DFT results

formula & symmetry & case & theory & result \\
\hline
CoNi3 & Cmmm & - & DFT-PBEsol & longest distance from Co to its first shell of neighbours 2.452 Å \\
Mn2CoNi & Pmmm & +2.4% equibiaxial strain in (010) & DFT-PBE & longest distance from Co to its first shell of neighbours 2.575 Å; strain normal to the (010) plane -2.145 % \\
Ru3Ir2Co & C2/m & +0.5% biaxial strain in the (100) plane & DFT-PBEsol & longest distance from Co to its first shell of neighbours 2.673 Å; strain normal to the (100) plane -0.271 % \\
Co3NiSi8 & Cmmm & uniaxial strain ∥ [100]: +1.5% & DFT-PBE & longest distance from Co to its first shell of neighbours 2.339 Å; mean transverse strain -0.440 % \\
Fe5Co3Ni2 & Cmmm & -1% equibiaxial strain in (001) & DFT-PBEsol & longest distance from Co to its first shell of neighbours 2.514 Å; strain normal to the (001) plane 1.556 % \\
CoNi2CuAl4 & Pmmm & - & DFT-PBEsol & longest distance from Co to its first shell of neighbours 2.475 Å \\
WMnCo2P2 & Pmn21 & +1% equibiaxial strain in (100) & DFT-PBEsol & longest distance from Co to its first shell of neighbours 2.273 Å; strain normal to the (100) plane -1.172 % \\
Co4Ni3Cu & Pmmm & - & DFT (LDA) & longest distance from Co to its first shell of neighbours 2.466 Å \\
La2Co3 & Cmce & uniaxial strain ∥ [100]: +3% & DFT-PBE & longest distance from Co to its first shell of neighbours 2.456 Å; mean transverse strain -1.364 % \\
CoNbO4 & Cmmm & at 15 GPa & DFT-PBEsol & longest distance from Co to its first shell of neighbours 1.868 Å; change in volume -5.162 % \\
MnCoPdNi & Pmmm & -0.5% equibiaxial strain in (001) & DFT-PBEsol & longest distance from Co to its first shell of neighbours 2.578 Å; strain normal to the (001) plane 0.477 % \\
Co4NiSi10 & Immm & +0.8% biaxial strain in the (001) plane & DFT (r2SCAN) & longest distance from Co to its first shell of neighbours 2.318 Å; strain normal to the (001) plane -0.718 % \\
CoSnH3 & Cmcm & - & PBE+D3(BJ) & longest distance from Co to its first shell of neighbours 1.624 Å \\
Na2CoSnO4 & C2/m & +1% biaxial strain in the (001) plane & DFT (r2SCAN) & longest distance from Co to its first shell of neighbours 2.198 Å; strain normal to the (001) plane -0.605 % \\
RuCoPtSi6 & Imm2 & +1.5% biaxial strain in the (100) plane & DFT-PBE & longest distance from Co to its first shell of neighbours 2.349 Å; strain normal to the (100) plane -1.226 % \\
Ru2Co2NiSi10 & Cm & +1% equibiaxial strain in (001) & DFT-PBEsol & longest distance from Co to its first shell of neighbours 2.357 Å; strain normal to the (001) plane -1.363 % \\